DFT results

Formula & Symmetry & System & Method & Remark & Result \\
\hline
wurtzite gallium(III) nitride & P6_3mc & boron–manganese complex (B_Ga–Mn_Ga), charge +2, Cs symmetry, local vibrational mode: the 8th highest of 8 found about its light atoms, in a phonon gap & DFT-r2SCAN & its lab check passed, but had no case like this & isotope shift of the harmonic wavenumber (¹⁰B in place of ¹¹B at the defect's B) 4.5 cm-1 \\
wurtzite AlN & P63mc & Sc on Al's site next to interstitial N, charge -3, Cs symmetry, local vibrational mode: the 3rd highest of 3, mostly of atoms other than the defect's N & DFT-r2SCAN & - & isotope shift of the harmonic wavenumber (¹⁵N in place of ¹⁴N at the defect's N) -1.9 cm-1; isotope shift of the harmonic wavenumber (¹⁵N in place of ¹⁴N at an N 2.33 Å from the defect's N) -26.6 cm-1 \\
monoclinic HfO2 & P21/c & Si on Hf's site next to Ta on Hf's site, charge 0, C1 symmetry, local vibrational mode: the 2nd highest of 2, mainly a stretch of O-Si & DFT-r2SCAN & its lab check passed, but had no case like this; may lie within the host's longitudinal optical band & isotope shift of the harmonic wavenumber (³⁰Si in place of ²⁸Si at the defect's Si) -5.5 cm-1 \\
ZrSiO4 & I41/amd & vacancy of Zr next to interstitial H, charge -1, C1 symmetry, local vibrational mode: the 3rd highest of 3, in a phonon gap & DFT-r2SCAN & its lab check passed, but had no case like this; may lie within the host's longitudinal optical band & isotope shift of the harmonic wavenumber (¹⁸O in place of ¹⁶O at the defect's O) -7.6 cm-1 \\
α-quartz GeO2 & P3121 & Al on Ge's site next to P on Ge's site, charge 0, C1 symmetry, local vibrational mode: the highest of 12, mainly a stretch of O-P & DFT-r2SCAN & its lab check passed, but had no case like this & isotope shift of the harmonic wavenumber (¹⁸O in place of ¹⁶O at an O 1.50 Å from the defect's P) -38.0 cm-1 \\
A-lanthana & - & silicon–vacancy complex (Si_La–V_La), charge -2, C1 but nearly Cs symmetry, local vibrational mode: the highest of 5, mainly a stretch of O-Si & DFT-r2SCAN & its lab check passed, but had no case like this & isotope shift of the harmonic wavenumber (³⁰Si in place of ²⁸Si at the defect's Si) -13.8 cm-1; isotope shift of the harmonic wavenumber (¹⁸O in place of ¹⁶O at an O 1.64 Å from the defect's Si) -14.0 cm-1 \\
cubic Sc2O3 & Ia-3 & F on O's site next to N on O's site, charge -1, C1 symmetry, local vibrational mode: the only one, mainly a stretch of Sc-N & DFT-r2SCAN & its lab check passed, but had no case like this; may lie within the host's longitudinal optical band & isotope shift of the harmonic wavenumber (¹⁵N in place of ¹⁴N at the defect's N) -13.7 cm-1 \\
zinc-blende GaP & F-43m & O on P's site next to O on P's site, charge +2, C2v symmetry, local vibrational mode: the 5th highest of 6 found about its light atoms, shared by the defect's O and O, in a phonon gap & DFT-r2SCAN & its lab check passed, but had no case like this & isotope shift of the harmonic wavenumber (¹⁸O in place of ¹⁶O at both of the defect's O) -11.9 cm-1 \\
HZO (HfZrO4) & Pc & silicon–oxygen complex (Si_Hf–O_i), polar orthorhombic phase, Hf and Zr in alternate (001) planes, charge +2, at a 4-fold site of O, C1 symmetry, local vibrational mode: the highest of 5, mainly a stretch of O-O & DFT-r2SCAN & its lab check passed, but had no case like this & isotope shift of the harmonic wavenumber (¹⁸O in place of ¹⁶O at both of the defect's O) -23.3 cm-1; isotope shift of the harmonic wavenumber (¹⁸O in place of ¹⁶O at an O 1.46 Å from the defect's O) -29.4 cm-1 \\
β-gallium(III) oxide & - & silicon–oxygen complex (Si_Ga–O_i), charge +1, at a 4-fold site of Ga and a 3-fold site of O, Cs symmetry, local vibrational mode: the 2nd highest of 5 & DFT-r2SCAN & its lab check passed, but had no case like this & isotope shift of the harmonic wavenumber (³⁰Si in place of ²⁸Si at the defect's Si) -12.1 cm-1; isotope shift of the harmonic wavenumber (¹⁸O in place of ¹⁶O at the defect's O) -2.6 cm-1; isotope shift of the harmonic wavenumber (¹⁸O in place of ¹⁶O at an O 1.64 Å from the defect's Si) -8.8 cm-1 \\
cubic yttria & Ia-3 & zirconium–hydrogen complex (Zr_Y–H_i), charge 0, C1 symmetry, local vibrational mode: the 3rd highest of 3 & DFT-r2SCAN & - & isotope shift of the harmonic wavenumber (D in place of the defect's H) -245.0 cm-1; harmonic H/D wavenumber ratio (D in place of the defect's H) 1.353 \\
4H-silicon carbide & P6_3mc & phosphorus–vacancy complex (P_Si–V_Si), 4H polytype, charge -3, Cs symmetry, local vibrational mode: the 3rd highest of 3 found about its light atoms, mostly of atoms other than the defect's P, in a phonon gap & DFT-r2SCAN & its lab check passed, but had no case like this; the defect has a further local mode, which wasn't calculated & isotope shift of the harmonic wavenumber (¹³C in place of ¹²C at a C 1.85 Å from the defect's P) -15.7 cm-1 \\